A pair made of substitutional P and substitutional In in Ge (at the measured lattice, charge 0, atom: P with 3 Ge at 2.39 Å and 1 In at 2.56 Å, part of the defect) was studied in r²SCAN, where its P Bader charge q (ground state) equals -0.67 e. Within RPBE on r²SCAN geometries, a Be atom occupying a Si lattice site in IrSi (Pnma) (chemical potentials bounded by the elemental phases or spontaneous vacancy formation, competing compounds not considered) (remark: not checked against measurements) is found to have a heat of solution of bulk beryllium at the Ir-rich limit of -0.21 eV and a heat of solution of bulk beryllium at the Si-rich limit of 1.12 eV. the reaction PtF6* → PtF5* + F* on Si-terminated PtSi(011) (axes b < a < c) precovered with 3.8 CH3 per nm² (1.58 nm² cell) was studied in RPBE//rev-vdW-DF2 (remark: an adsorbed state may be short-lived; it may split as it lands; no saddle, as the path falls straight to the products; further bonds break past the saddle), where its E_a along the proposed path (from the adsorbed reactant) equals 0.16 eV. A Ga atom (bonded to 4 O; 3.72 Å from the defect) at an O vacancy (charge +2; the missing O was bonded to 1 Ga and 3 Zn; nearest metals Zn at 2.3 Å, Zn at 2.4 Å, Zn at 2.7 Å, Ga at 3.0 Å and Ga at 3.5 Å) in amorphous Ga-Zn oxide (Ga:Zn = 1:2) was studied in r²SCAN (remark: such values missed their lab check; a learned potential made the glass), where its ⁷¹Ga quadrupole coupling C_Q (eQV_zz/h) equals -19.9 MHz and its EFG tensor asymmetry equals 0.82. the reaction Ni(CO)₄* → Ni(CO)₃* + CO* on Ni/Si-terminated NiSi(111) precovered with 2.6 N(CH₃)₂ per nm² (in-plane cell area 1.16 nm²) was studied in optB88-vdW//rev-vdW-DF2 (remark: the same calculation in rev-vdW-DF2 missed its lab check on clean surfaces' barriers; the layer rearranges into a higher form than its reference, and a lower one may exist; it binds differently on the clean surface; the clean surface's value is doubtful), where its transition-state energy relative to that on the clean surface, both referenced to the gas phase equals 0.75 eV. An In atom (bonded to 6 O at 2.09 to 2.39 Å) in amorphous In-Ga-Zn oxide (In:Ga:Zn = 2:1:1) (defect-free, quenched sample 8) was studied in r²SCAN with semicore states (remark: such values missed their lab check, which had only other elements; a learned potential made the glass), where its QCC C_Q for In-115 equals -237 MHz. A Ga atom (neighbours O at 1.93, 1.94, 1.95 and 2.09 Å; nearest metal Ga at 2.97 Å; 1.82 Å from the defect) with the most spin in its sphere at an O vacancy holding one H (charge 0; as H on metal; the missing O was bonded to 3 Ga; nearest metals Ga at 1.6 Å, Ga at 1.8 Å, Ga at 2.3 Å, Ga at 3.3 Å and Ga at 3.7 Å) in amorphous Ga2O3 was studied in HSE06 on r²SCAN geometries (remark: a learned potential made the glass; this form is never the stable one in HSE06), where its s contribution to the local spin moment in the PAW sphere equals 0.152 electrons, its p contribution to the atom's net spin in its projector augmented-wave (PAW) sphere equals 0.096 electrons and its atomic d spin population ρ_d within the PAW radius equals 0.010 electrons. Within RPBE//rev-vdW-DF2, the reaction HCHO* → HCO* + H* on Ir(100) (remark: not checked against measurements) is found to have a reaction energy with each species adsorbed separately of -0.74 eV. A random O atom in amorphous 3:2:1 indium-gallium-zinc oxide (no defects) was studied in r²SCAN with half a core hole (remark: such values missed their lab check; a learned potential made the glass), where its center of gravity of the O K-edge absorption from 528 to 548 eV (mean of 64 sites, 1 eV broadening, energy scale calibrated to the measured ZnO peak) equals 538.76 eV, its lowest O K-edge XAS centroid among 64 sites (528–548 eV window, 1 eV broadening, aligned to the experimental peak of ZnO) equals 538.06 eV, its highest of 64 site-resolved oxygen K-edge absorption centroids (taken from 528 to 548 eV, spectra broadened by 1 eV and calibrated to the experimental ZnO peak) equals 539.37 eV, its O K-edge centroid scatter (1σ, 64 sites) equals 0.30 eV, its site-averaged O K-edge NEXAFS centroid for the 16 atoms with a first coordination shell of 2 In and 1 Ga (528–548 eV window, 1 eV broadening, calibrated to the experimental peak position of ZnO) equals 538.62 eV and its site-averaged O K-edge NEXAFS centroid for the 6 atoms with a first coordination shell of 2 In and 2 Ga (528–548 eV window, 1 eV broadening, calibrated to the experimental peak position of ZnO) equals 538.80 eV. A pair made of a Ti atom occupying a Hf lattice site and a Ba atom occupying a Hf lattice site in m-HfO₂ (most stable geometry for each charge state) was studied in HSE06 (remark: not checked against measurements), where its charge-state transition level (2-/3-) referenced to the VBM equals 4.49 eV, its pressure coefficient of the energy separation from the VBM up to the (-2/-3) level equals 23 meV/GPa and its rate of change with pressure of E_C − E_T for the (-2/-3) level equals -22 meV/GPa. Within LC-ωPBE-D3(BJ)/SMD//B3LYP-D4, the silicon nitride wet-etch step in which H2O cleaves the Si-N bond of the model cluster Si(NH₂)₂(OH)-NHSiH₃ in aqueous solution (no explicit water beyond the model, etchant concentration 1 mol·L⁻¹, associative mechanism) (remark: this method missed its lab check; the change with temperature is unreliable; probably overstates the barrier, as another protonated group would leave first; ωB97M-V's Si-N barriers are far below those from measured etch rates) is found to have a base-10 logarithm of the per-bond Eyring rate (s⁻¹) in neat water at 80 °C of -1.8 and a base-10 logarithm of the per-bond Eyring rate (s⁻¹) in neat water at 160 °C of 0.1. A Fe atom occupying a Ti lattice site in anatase TiO₂ (I4₁/amd) (μ_tot(q = 0) = 4 μB, μ_tot(q = -1) = 5 μB) was studied in HISS (remark: the host also self-traps holes; such values missed their lab check), where its vertical luminescence energy for valence-band hole capture, initial defect charge -1 equals 0.09 eV and its vertical excitation energy from the VBM to the defect level, initial charge state 0 equals 2.56 eV. Within r²SCAN, C on O's site next to Mg on Zr's site in monoclinic ZrO2 (P21/c) (in its lowest form at each charge) (remark: not checked against measurements) is found to have a lowest principal value of the force dipole tensor at defect charge q = +4, Fermi level at the top of the valence band (positive when it dilates the crystal) of 4.6 eV, an intermediate principal double-force moment of the defect (elastic dipole, positive = expansive), charge +4, Fermi level at the top of the valence band of 13.5 eV and a P_1 in the +4 charge state for E_F = E_v (elastic dipole principal values ordered P_1 ≥ P_2 ≥ P_3, positive for dilatation of the crystal) of 23.3 eV. Within HSE06, a Fe atom occupying a Ge lattice site in argutite (GeO₂) (charge -1, spin 5/2, about D2h symmetry, nucleus: O with 3 Ge at 1.87 to 1.89 Å, 4.37 Å from the atom with the most spin, mean of 2 alike) is found to have a ¹⁷O principal hyperfine coupling constant (smallest in magnitude) of -1.27 MHz, an intermediate-magnitude principal value of the ¹⁷O hyperfine tensor of -1.29 MHz, a largest-magnitude principal value of the ¹⁷O hyperfine tensor of -2.10 MHz and a core-polarisation term of the isotropic ¹⁷O HFCC of 0.11 MHz. the reaction N2O* → NO* + N* on Rh(111) precovered with 1.9 (Cp) per nm² (1.57 nm² cell) was studied in rev-vdW-DF2 (remark: this method missed its lab check on clean surfaces' barriers), where its forward barrier E_a,fwd, referenced to the adsorbed reactant equals 0.34 eV, its reverse activation barrier from the separately adsorbed products equals 2.18 eV and its apparent activation energy relative to the gas-phase reactant equals -0.42 eV. VAl₃ (I4/mmm) (D022 structure, [110] tensile loading, all other stress components relaxed to zero) was studied in RPBE (remark: the same calculation in r2SCAN missed its lab check), where its ideal tensile strength σ_ideal at the first Cauchy stress maximum equals 21.5 GPa. Within r²SCAN ΔSCF on HSE06 geometries, an O atom (bonded to 4 Al at 1.84 to 1.90 Å; 4.4 Å from the defect's centre; 3.5 Å into the amorphous Al2O3 from the interface) at an O vacancy (charge +2; 5.1 Å into the amorphous Al2O3 from the interface) in a stack of a-HfO₂ on a-Al₂O₃ (remark: atoms' shifts narrowly missed their lab check; one small model of the interface; includes a wider rearrangement of the stack) is found to have an O 1s binding energy shift with respect to the same atom without the defect of 2.10 eV. Ar at a vacancy trap on the Si sublattice of RhSi (Pnma) (Ar with 6 Rh and 4 Si neighbors) was studied in r²SCAN (remark: rough, from a coarse k-mesh), where its trace of the relaxation volume tensor equals 11.2 Å3. Within HSE06, Fe on Ga's site next to Sn on Ga's site in wurtzite GaN (P63mc) (charge +1, spin 5/2, about Cs symmetry, nucleus: Ga with 4 N at 1.94 to 1.95 Å, 3.19 Å from the atom with the most spin, mean of 2 alike) (remark: the isotropic part lacks core polarization) is found to have a smallest-magnitude principal value of the ⁶⁹Ga hyperfine tensor of 4.55 MHz, a ⁶⁹Ga principal hyperfine coupling constant (second largest in magnitude) of 5.33 MHz and a largest-magnitude principal value of the ⁶⁹Ga hyperfine tensor of 7.84 MHz. A Si atom (in ClSi; bonded to Cl, and to 4 Ta of the surface) of reacted SiCl4 (split into ClSi (on Ta) and 3 × Cl (on Ta)) on uncovered (110) face of tantalum (coverage 0.81 × 10¹⁴ cm⁻²) was studied in r²SCAN ΔSCF on r²SCAN+rVV10 geometries (remark: its lab check passed, but had no case like this; other products may be lower), where its Si 2p3/2 core-level binding energy relative to E_F (calibrated against one experimental peak) equals 98.90 eV. gaseous TiF3 (name: titanium trifluoride) was studied in binary-encounter-Bethe (BEB) theory on G0W0 levels//ωB97X-D3(BJ) (remark: not checked against measurements), where its σ_ion (total, electron impact, 10 eV) equals 0.00971 Å², its σ_ion (total, electron impact, 12 eV) equals 0.0789 Å², its σ_ion (total, electron impact, 15 eV) equals 0.178 Å², its σ_ion (total, electron impact, 20 eV) equals 1.31 Å², its σ_ion (total, electron impact, 30 eV) equals 3.32 Å² and its σ_ion (total, electron impact, 50 eV) equals 5.42 Å². An ordered monolayer of the amine C10H6F17N (R-NH2 → RNH2*, R = 1H,1H,2H,2H-perfluorodecyl) on clean α-Al₂O₃(1-102) surface (2.74 molecules/nm², 2 per cell) was studied in optB88-vdW on rev-vdW-DF2 geometries (remark: not checked against measurements), where its energy of reaction per attached molecule starting from the unfunctionalised substrate and the gas (negative if downhill) equals -2.97 eV. The removal of one surface atom as SiO(g) on 29.8 O/nm² adsorbed on the initially bare 4H-SiC (11-20) surface (surface area of 1.07 nm² per cell) was studied in RPBE//r²SCAN+rVV10 (remark: not checked against measurements; a rebuilt layer, which a real surface needn't reach; an upper bound), where its E_removal (easiest site found, any ligands from the surface) equals 4.67 eV. Within r²SCAN with semicore states, a Zn atom (bonded to 4 O at 1.93 to 2.05 Å) in a-Ga-Zn-O (cation ratio Ga:Zn = 5:1) (non-defective cell, melt-quench realization 4) (remark: such values missed their lab check; a learned potential made the glass) is found to have a C_Q (e²qQ/h) of ⁶⁷Zn of -10.3 MHz. Within RPBE on r²SCAN geometries, one impact of a neutral 50 eV Ar atom on α-cristobalite SiO₂ (101), 4.9 OCH₃ nm⁻² (incident along the normal, on a line that passes 2.00 Å from H 1.9 Å above the top and 1.51 Å from H 0.6 Å above the top, slab at 0 K, at the moment of the greatest force on the projectile) (remark: not checked against measurements; one trajectory, not a mean) is found to have a system potential energy measured from that of the unperturbed target and the free projectile of 28.02 eV. Within r²SCAN with semicore states, an O atom (bonded to 4 Zn at 1.87 to 2.16 Å) in amorphous Ga-Zn oxide (Ga:Zn = 1:5) (defect-free, quenched sample 5) (remark: such values missed their lab check; a learned potential made the glass) is found to have a ¹⁷O quadrupole coupling C_Q (eQV_zz/h) of 2.50 MHz. Within PBEsol ΔSCF on r²SCAN+rVV10 geometries, a C atom (in C13H17HfO; bonded to 3 H and C; 4.8 Å above the adsorbate-free surface's top heavy atom) of reacted Hf(MeCp)2Me(OMe) (split into C13H17HfO (on Mo and O) and CH3 (on Mo)) on Mo(110) with half a monolayer of O adsorbed at three-fold hollows in a (2×1) pattern (coverage 0.55 × 10¹⁴ cm⁻²) (remark: its lab check passed, but had no case like this; other products may be lower; the hole is probably overscreened in this small cell; a charge-transfer final state, so the main line may lie higher) is found to have a C 1s core-level binding energy relative to E_F (calibrated against one experimental peak) of 285.87 eV. Within LAK on r²SCAN geometries, Zn₂SnO₄ (P₄₁₂₂) with 6.25% Cl substitution for O (3.1×10²¹ cm⁻³) (periodic array of neutral dopants, site beside 3 Zn and 1 Sn, at the undoped r2SCAN lattice, no spin-orbit coupling) (remark: not checked against measurements) is found to have a height of the Fermi level above the conduction band bottom of 1.833 eV. an H interstitial near the Al₂SiO₅/GaN(0001) interface (2.4 Å into the GaN from interface 2, the N face, (000-1), of GaN against Al2SiO5, bonded to 1 Ga + 1 N at charge +1, bonded to 2 Ga at charge -1) was studied in HSE06 (remark: one site in one model; shallow levels aren't counted), where its lowest-energy charge state over the entire GaN bandgap equals 1 e. Within r²SCAN with semicore states, an In atom (bonded to 6 O at 2.16 to 2.29 Å) in amorphous 2:3:1 indium-gallium-zinc oxide (non-defective cell, melt-quench realization 5) (remark: such values missed their lab check, which had only other elements; a learned potential made the glass) is found to have a QCC C_Q for In-115 of 134 MHz. SiH₄* scission to SiH₃* + H* over Ni-terminated δ-phase Ni₂Si (100) (lattice axes b < a < c) carrying 5.7 preadsorbed CO per nm² (in-plane cell area 1.05 nm²) was studied in harmonic transition-state theory on rev-vdW-DF2 (remark: this method missed its lab check on clean surfaces' barriers; the layer rearranges into a higher form than its reference, and a lower one may exist; it may split as it lands; no saddle was found on the path), where its log10 k_fwd (s⁻¹) at 200 °C equals 12.7, its log10 k_fwd (s⁻¹) at 300 °C equals 12.8 and its log10 k_fwd (s⁻¹) at 400 °C equals 12.9. HCOOH* dissociation to COOH* and H* on Ru(0001) with 1.9 preadsorbed methylcyclopentadienyl groups per nm² (in-plane cell area 1.59 nm²) was studied in harmonic transition-state theory on r²SCAN+rVV10//rev-vdW-DF2 (remark: the same calculation in rev-vdW-DF2 missed its lab check on clean surfaces' barriers; any barrier to entering the layer is left out), where its log10(s_r) at 300 °C, with s_r the reactive sticking coefficient without blocking by the layer equals 0.0.